Simulation summary

According to HSE06, RbPbTe2 (space group I4/mcm, tetragonal) has a calculated band gap of 0.0 eV.
According to HSE06, Pb3STeSe (space group C2/m, monoclinic) ((100) biaxial strain, ε_∥ = +2.4%, ε_⊥ = 0) has a calculated band gap of 0.9 eV.
According to rev-vdW-DF2, Fe2AsI (space group R3m, rhombohedral) has a calculated band gap of 0.0 eV.
At the HSE06 level, LiTaS3 (space group Pnma, orthorhombic) (under biaxial strain of +1% in the (010) plane) shows a calculated band gap of 1.6 eV.
At the LDA level, SnMgSeTe (space group P63mc, hexagonal) shows a calculated band gap of 0.6 eV.
According to HSE06, Pb2ScBiO6 (space group R-3, rhombohedral) has a calculated band gap of 2.8 eV.
According to B1WC, C7H6FN3O4S2 (space group P1) (-1.2% biaxial strain in the (001) plane) has a calculated band gap of 4.6 eV.
At the rVV10 level, C14H8Se2 (space group P21/c, monoclinic) ((100) biaxial strain, ε_∥ = +2%, ε_⊥ = 0) shows a calculated band gap of 2.3 eV.